Simulation summary

amorphous GaZnO_x (Ga/Zn = 1/1), O atom (bonded to 2 Ga and 1 Zn; 3.61 Å from the defect) at an O vacancy with one H 2.5 Å away (charge -1; as H on metal; the missing O was bonded to 1 Ga and 2 Zn; the metals nearest to the vacant site are Ga at 1.6 Å, Zn at 1.7 Å, Zn at 2.2 Å, Ga at 2.9 Å and Ga at 3.3 Å)
functional: r2SCAN
remark: such values missed their lab check; a learned potential made the glass; metals trap two of the electrons
quadrupole coupling C_Q of ¹⁷O: -3.84 MHz
field-gradient asymmetry η: 0.83

amorphous InZnO_x (In/Zn = 1/1), O atom (bonded to 2 In and 2 Zn; 3.58 Å from the defect) at interstitial H (charge -1; as H on metal; nearest metals Zn at 1.6 Å, In at 2.0 Å, Zn at 2.4 Å, Zn at 2.7 Å and Zn at 3.1 Å)
functional: LAK on r²SCAN geometries
remark: such values missed their lab check; a learned potential made the glass; usually not the lowest form at this charge; includes a lasting rearrangement of the glass; the sign means little, as η is near 1
quadrupole coupling C_Q of ¹⁷O: -2.42 MHz

amorphous GaZnO_x (Ga/Zn = 1/5), O atom (bonded to 4 Zn; to 5 Zn without the defect; 3.24 Å from the defect) at an O vacancy (charge 0; the missing O was bonded to 1 Ga and 2 Zn; nearest metals Zn at 1.6 Å, Zn at 1.6 Å, Ga at 2.4 Å, Zn at 2.7 Å and Zn at 2.8 Å)
functional: r2SCAN
remark: such values missed their lab check; a learned potential made the glass
quadrupole coupling C_Q of ¹⁷O: 4.19 MHz
field-gradient asymmetry η: 0.70

a-In–Ga–Zn–O with cation ratio In:Ga:Zn = 1:3:6, O atom (bonded to 1 In and 3 Zn; 2.78 Å from the defect) at an O vacancy holding one H (charge +1; as H on metal; the missing O was bonded to 1 Ga and 3 Zn; nearest metals Ga at 1.8 Å, Zn at 2.0 Å, Zn at 2.3 Å, Zn at 2.8 Å and Ga at 3.4 Å)
functional: r2SCAN
remark: such values missed their lab check; a learned potential made the glass
quadrupole coupling C_Q of ¹⁷O: -1.60 MHz
field-gradient asymmetry η: 0.89

low-density a-InGaZnO$_{4}$ model with ρ = 4.75 g·cm⁻³, O atom (bonded to 2 In and 1 Zn; 3.79 Å from the defect) at an O vacancy holding two H (charge 0; as two H on metals; the missing O was bonded to 2 In, 1 Ga and 1 Zn; nearest metals In at 2.0 Å, Ga at 2.3 Å, Zn at 2.6 Å, In at 2.6 Å and Zn at 3.5 Å)
functional: HSE06 on r²SCAN geometries
remark: such values missed their lab check; a learned potential made the glass; includes a lasting rearrangement of the glass
quadrupole coupling C_Q of ¹⁷O: 5.20 MHz

amorphous GaZnO_x (Ga/Zn = 5/1), O atom (bonded to 2 Ga and 1 Zn; 3.11 Å from the defect) at interstitial H (charge +1; as a hydroxyl; nearest metals Ga at 2.4 Å, Zn at 2.6 Å, Ga at 2.6 Å, Zn at 3.1 Å and Ga at 3.1 Å)
functional: HSE06 on r²SCAN geometries
remark: such values missed their lab check; a learned potential made the glass; includes a lasting rearrangement of the glass
quadrupole coupling C_Q of ¹⁷O: 6.21 MHz

a-In–Ga–Zn–O with cation ratio In:Ga:Zn = 2:1:3, O atom (bonded to 4 In; 2.95 Å from the defect) at an O vacancy (charge 0; the missing O was bonded to 2 In and 2 Zn; nearest metals In at 1.3 Å, Zn at 2.1 Å, In at 2.4 Å, Zn at 3.1 Å and Zn at 3.1 Å)
functional: LAK on r²SCAN geometries
remark: such values missed their lab check; a learned potential made the glass
quadrupole coupling C_Q of ¹⁷O: 2.87 MHz

amorphous InGaO_x (In/Ga = 3/1), O atom (bonded to 3 In; to 4 In without the defect; 2.68 Å from the defect) at an O vacancy (charge 0; the missing O was bonded to 4 In; nearest metals In at 1.7 Å, In at 2.2 Å, In at 2.4 Å, In at 2.8 Å and In at 3.3 Å)
functional: LAK on r²SCAN geometries
remark: such values missed their lab check; a learned potential made the glass; it may ionize in a larger cell
quadrupole coupling C_Q of ¹⁷O: 2.86 MHz

a-In–Ga–Zn–O with cation ratio In:Ga:Zn = 4:1:1, O atom (bonded to 1 In and 3 Ga; 3.61 Å from the defect) at interstitial H (charge +1; as a hydroxyl; nearest metals Zn at 2.4 Å, Ga at 2.5 Å, In at 2.6 Å, In at 2.8 Å and In at 2.9 Å)
functional: HSE06 on r²SCAN geometries
remark: such values missed their lab check; a learned potential made the glass
quadrupole coupling C_Q of ¹⁷O: -3.40 MHz

amorphous InGaO_x (In/Ga = 1/2), O atom (bonded to 3 Ga; 2.61 Å from the defect) at interstitial H (charge +1; as a hydroxyl; nearest metals Ga at 2.5 Å, Ga at 2.7 Å, Ga at 2.7 Å, In at 2.7 Å and Ga at 3.3 Å)
functional: LAK on r²SCAN geometries
remark: such values missed their lab check; a learned potential made the glass
quadrupole coupling C_Q of ¹⁷O: 4.35 MHz

a-In–Ga–Zn–O with cation ratio In:Ga:Zn = 3:2:1, O atom (bonded to 2 In, 1 Ga and 1 Zn; 3.54 Å from the defect) at an O vacancy holding two H (charge +2; as one H on metal and a hydroxyl; the missing O was bonded to 2 In and 2 Ga; nearest metals Ga at 1.7 Å, In at 2.3 Å, In at 2.4 Å, Ga at 2.6 Å and In at 3.5 Å)
functional: LAK on r²SCAN geometries
remark: such values missed their lab check; a learned potential made the glass
quadrupole coupling C_Q of ¹⁷O: 2.75 MHz

a-In–Ga–Zn–O with cation ratio In:Ga:Zn = 3:1:1, O atom (bonded to 3 In and 1 Zn at 1.99 to 2.21 Å), defect-free, quenched sample 7
functional: r2SCAN
remark: such values missed their lab check; a learned potential made the glass
quadrupole coupling C_Q of ¹⁷O: -1.68 MHz
field-gradient asymmetry η: 0.44

amorphous In-Ga-Zn oxide (In:Ga:Zn = 10:1:1), O atom (bonded to 4 In; 3.67 Å from the defect) at interstitial H (charge +1; as a hydroxyl; nearest metals In at 2.6 Å, In at 2.6 Å, Zn at 2.7 Å, In at 2.8 Å and In at 3.3 Å)
functional: LAK on r²SCAN geometries
remark: such values missed their lab check; a learned potential made the glass
quadrupole coupling C_Q of ¹⁷O: 1.73 MHz

amorphous In-Zn oxide (In:Zn = 5:1), O atom (bonded to 4 In at 2.16 to 2.29 Å), defect-free, quenched sample 4
functional: HSE06 on r²SCAN geometries
remark: such values missed their lab check; a learned potential made the glass
quadrupole coupling C_Q of ¹⁷O: 2.48 MHz

amorphous InZnO_x (In/Zn = 1/2), O atom (bonded to 4 Zn; 3.07 Å from the defect) at interstitial H (charge -1; as a hydroxyl; nearest metals Zn at 2.4 Å, Zn at 2.4 Å, In at 2.6 Å, In at 2.7 Å and Zn at 2.7 Å)
functional: r2SCAN
remark: such values missed their lab check; a learned potential made the glass; it may ionize in a larger cell; metals trap two of the electrons, and in HSE06 such forms are almost never as stable as charge +1; includes a lasting rearrangement of the glass
quadrupole coupling C_Q of ¹⁷O: -1.61 MHz
field-gradient asymmetry η: 0.52

amorphous InGaO_x (In/Ga = 1/5), O atom (bonded to 3 Ga at 1.83 to 1.88 Å), defect-free, quenched sample 3
functional: r2SCAN
remark: such values missed their lab check; a learned potential made the glass
quadrupole coupling C_Q of ¹⁷O: 5.86 MHz
field-gradient asymmetry η: 0.12

a-In–Ga–Zn–O with cation ratio In:Ga:Zn = 2:3:1, O atom (bonded to 2 In and 1 Ga; 3.24 Å from the defect) at an O vacancy (charge 0; the missing O was bonded to 1 In and 2 Ga; nearest metals Ga at 1.6 Å, In at 1.7 Å, Ga at 2.2 Å, Zn at 2.9 Å and In at 3.1 Å)
functional: HSE06 on r²SCAN geometries
remark: such values missed their lab check; a learned potential made the glass
quadrupole coupling C_Q of ¹⁷O: 5.26 MHz

amorphous InZnO_x (In/Zn = 2/1), O atom (bonded to 3 In; 2.82 Å from the defect) at two interstitial H from a split H2 (charge 0; as one H on metal and a hydroxyl; the metals nearest to either H are Zn at 1.7 Å, In at 2.1 Å, In at 2.6 Å, In at 2.8 Å and In at 2.9 Å)
functional: r2SCAN
remark: such values missed their lab check; a learned potential made the glass
quadrupole coupling C_Q of ¹⁷O: 5.11 MHz
field-gradient asymmetry η: 0.61

amorphous InGaO_x (In/Ga = 2/1), O atom (bonded to 3 In; to 2 In and 1 Ga without the defect; 1.81 Å from the defect) at interstitial H (charge -1; as a hydroxyl; nearest metals In at 2.4 Å, In at 2.5 Å, In at 2.5 Å, In at 2.6 Å and Ga at 3.0 Å)
functional: r2SCAN
remark: such values missed their lab check; a learned potential made the glass; metals trap two of the electrons, and in HSE06 such forms are almost never as stable as charge +1; includes a lasting rearrangement of the glass
quadrupole coupling C_Q of ¹⁷O: 5.01 MHz
field-gradient asymmetry η: 0.60

amorphous GaZnO_x (Ga/Zn = 2/1), O atom (bonded to 2 Ga and 1 Zn; to 3 Ga and 1 Zn without the defect; 2.59 Å from the defect) at an O vacancy holding two H (charge +2; as one H on metal and a hydroxyl; the missing O was bonded to 2 Ga and 1 Zn; nearest metals Ga at 1.7 Å, Zn at 2.0 Å, Ga at 2.5 Å, Zn at 2.9 Å and Ga at 3.1 Å)
functional: r2SCAN
remark: such values missed their lab check; a learned potential made the glass; includes a lasting rearrangement of the glass
quadrupole coupling C_Q of ¹⁷O: 5.29 MHz
field-gradient asymmetry η: 0.29

a-In–Ga–Zn–O with cation ratio In:Ga:Zn = 1:2:1, O atom (bonded to 2 In, 1 Ga and 1 Zn at 1.95 to 2.31 Å), defect-free, quenched sample 5
functional: HSE06 on r²SCAN geometries
remark: such values missed their lab check; a learned potential made the glass
quadrupole coupling C_Q of ¹⁷O: 2.19 MHz

a-In–Ga–Zn–O with cation ratio In:Ga:Zn = 2:1:2, O atom (bonded to 1 In and 2 Ga; 3.67 Å from the defect) at interstitial H (charge -1; as a hydroxyl; nearest metals In at 2.6 Å, In at 2.7 Å, Ga at 2.7 Å, In at 2.8 Å and In at 3.0 Å)
functional: HSE06 on r²SCAN geometries
remark: such values missed their lab check; a learned potential made the glass; it may ionize in a larger cell; metals trap two of the electrons, and in HSE06 such forms are almost never as stable as charge +1; includes a lasting rearrangement of the glass
quadrupole coupling C_Q of ¹⁷O: 5.48 MHz

a-In–Ga–Zn–O with cation ratio In:Ga:Zn = 3:1:2, O atom (bonded to 2 In and 1 Ga; 3.96 Å from the defect) at interstitial H (charge +1; as a hydroxyl; nearest metals Zn at 2.3 Å, Zn at 2.5 Å, Zn at 2.8 Å, Ga at 3.1 Å and Zn at 3.1 Å)
functional: LAK on r²SCAN geometries
remark: such values missed their lab check; a learned potential made the glass
quadrupole coupling C_Q of ¹⁷O: 4.43 MHz

amorphous InGaO_x (In/Ga = 1/1), O atom (bonded to 2 In and 2 Ga; to 1 In and 2 Ga without the defect; 3.00 Å from the defect) at an O vacancy with one H 2.1 Å away (charge -1; as H on metal; the missing O was bonded to 2 In and 1 Ga; the metals nearest to the vacant site are Ga at 1.6 Å, In at 2.0 Å, In at 2.2 Å, In at 3.7 Å and Ga at 3.7 Å)
functional: LAK on r²SCAN geometries
remark: such values missed their lab check; a learned potential made the glass; it may ionize in a larger cell; metals trap two of the electrons, and in HSE06 such forms are almost never as stable as charge +1
quadrupole coupling C_Q of ¹⁷O: 3.36 MHz

amorphous GaZnO_x (Ga/Zn = 1/2), O atom (bonded to 1 Ga and 3 Zn; 2.24 Å from the defect) at interstitial H (charge -1; as a hydroxyl; nearest metals Zn at 2.2 Å, Zn at 2.4 Å, Zn at 2.4 Å, Zn at 2.4 Å and Zn at 2.7 Å)
functional: r2SCAN
remark: such values missed their lab check; a learned potential made the glass; metals trap two of the electrons, and in HSE06 such forms are almost never as stable as charge +1; includes a lasting rearrangement of the glass
quadrupole coupling C_Q of ¹⁷O: -2.56 MHz
field-gradient asymmetry η: 0.54

a-In–Ga–Zn–O with cation ratio In:Ga:Zn = 1:4:1, O atom (neighbours Ga at 1.86 Å (which has 4 O), In at 2.07 Å (5 O), In at 2.08 Å (6 O); 2.48 Å from the defect) at interstitial H (charge -1; as H on metal; nearest metals In at 1.7 Å, Ga at 2.6 Å, In at 2.7 Å, Ga at 2.8 Å and Zn at 2.8 Å)
functional: HSE06 on r²SCAN geometries
remark: such values missed their lab check; a learned potential made the glass; usually not the lowest form at this charge
quadrupole coupling C_Q of ¹⁷O: 6.11 MHz
field-gradient asymmetry η: 0.45

a-In–Ga–Zn–O with cation ratio In:Ga:Zn = 5:1:6, O atom (bonded to 2 In and 2 Zn; 3.82 Å from the defect) at interstitial H (charge -1; as a hydroxyl; nearest metals In at 2.7 Å, Zn at 2.7 Å, Ga at 2.8 Å, Zn at 2.8 Å and Zn at 3.3 Å)
functional: HSE06 on r²SCAN geometries
remark: such values missed their lab check; a learned potential made the glass; it may ionize in a larger cell; metals trap two of the electrons, and in HSE06 such forms are almost never as stable as charge +1
quadrupole coupling C_Q of ¹⁷O: -2.26 MHz

Ga$_{2}$O$_{3}$ in the amorphous phase, O atom (bonded to 3 Ga; 2.89 Å from the defect) (the lower in coupling of 2 such) at interstitial H (charge -1; as a hydroxyl; nearest metals Ga at 2.5 Å, Ga at 2.6 Å, Ga at 2.9 Å, Ga at 3.2 Å and Ga at 3.2 Å)
functional: HSE06 on r²SCAN geometries
remark: such values missed their lab check; a learned potential made the glass; it may ionize in a larger cell; metals trap two of the electrons
quadrupole coupling C_Q of ¹⁷O: 5.51 MHz

amorphous InZnO_x (In/Zn = 1/3), O atom (bonded to 1 In and 3 Zn; 2.95 Å from the defect) at interstitial H (charge -1; as H on metal; nearest metals Zn at 1.6 Å, Zn at 1.7 Å, Zn at 2.7 Å, In at 2.9 Å and Zn at 3.2 Å)
functional: r2SCAN
remark: such values missed their lab check; a learned potential made the glass; usually not the lowest form at this charge; includes a lasting rearrangement of the glass; the sign means little, as η is near 1
quadrupole coupling C_Q of ¹⁷O: 1.64 MHz
field-gradient asymmetry η: 0.94

a-In–Ga–Zn–O with cation ratio In:Ga:Zn = 2:1:1, O atom (bonded to 2 Ga and 2 Zn at 1.87 to 2.31 Å), defect-free, quenched sample 8
functional: r2SCAN
remark: such values missed their lab check; a learned potential made the glass
quadrupole coupling C_Q of ¹⁷O: -3.05 MHz
field-gradient asymmetry η: 0.79

amorphous InZnO_x (In/Zn = 1/5), O atom (bonded to 1 In and 2 Zn; 3.75 Å from the defect) at an O vacancy (charge 0; the missing O was bonded to 4 Zn; nearest metals Zn at 1.7 Å, Zn at 1.7 Å, Zn at 1.8 Å, Zn at 2.4 Å and Zn at 3.2 Å)
functional: r2SCAN
remark: such values missed their lab check; a learned potential made the glass
quadrupole coupling C_Q of ¹⁷O: -3.92 MHz
field-gradient asymmetry η: 0.73

a-In–Ga–Zn–O with cation ratio In:Ga:Zn = 1:1:4, O atom (bonded to 2 Ga and 1 Zn; to 2 Ga and 2 Zn without the defect; 3.51 Å from the defect) at interstitial H (charge +1; as a hydroxyl; nearest metals Zn at 2.4 Å, Zn at 2.4 Å, Zn at 2.4 Å, Zn at 2.6 Å and In at 2.7 Å)
functional: LAK on r²SCAN geometries
remark: such values missed their lab check; a learned potential made the glass; includes a lasting rearrangement of the glass
quadrupole coupling C_Q of ¹⁷O: 4.10 MHz